| formula | symmetry | case | theory | result | observed |
|---|---|---|---|---|---|
| InAu₂Sb | Pm | - | DFT-PBEsol | density of electronic states g(E) within roughly 0.4 eV on either side of the Fermi level 0.382 states/eV per atom | - |
| V₂Sn₃S₁₀ | C2/m | - | r2SCAN+D3(BJ) | magnetic moment per atom 0.13 μB/atom | - |
| ordered GaP₀.₅As₀.₅ | P2₁/m | (010) surface, t_film = 5.9 Å | HSE12 | calculated lowest direct band-gap energy E_dir 0.801 eV | GaP0.5As0.5 (alloy, F-43m): smallest direct gap 2.04 eV (polycrystal, 1e+17 carriers per cm³, 300 K, electroreflectance) |
| Sc₃Zn₂Ga | P3̄m1 | - | DFT (r2SCAN) | unit-cell parameter a 4.710 Å; c-axis length 5.778 Å; ρ 5.016 g/cm^3; avg. NN distance r_NN 2.837 Å; smallest interatomic separation 2.821 Å | - |
| MgFe₆Ge₆ | P6/mmm | (101̄1) surface, t_film = 11.3 Å | DFT-PBEsol | WF 4.68 eV | - |
| Mn₂Ga₅ | P4/mbm | Cr_Mn center, on 1 of 12 sublattice sites | DFT (r2SCAN) | density of electronic states g(E) within roughly 0.4 eV on either side of the Fermi level 0.358 states/eV per atom; degree of spin polarisation around E_F 7.20 %; total spin moment m_s of the cell 29.86 Bohr magnetons; maximum spin magnetic moment on a single atom 2.965 Bohr magnetons | - |
| monoclinic NiCo₂Se₄ | - | - | PET-OMat-S (machine-learned potential) | mean atomic volume 16.5 A^3/atom | - |
| ZnCr2Te4 | Fd-3m | neutral Zn vacancy, 28-atom cell | r2SCAN+rVV10 | density of electronic states g(E) within roughly 0.4 eV on either side of the Fermi level 0.261 states/eV per atom; degree of spin polarisation around E_F 36.86 %; total spin moment m_s of the cell 22.87 Bohr magnetons; maximum spin magnetic moment on a single atom 3.251 Bohr magnetons | - |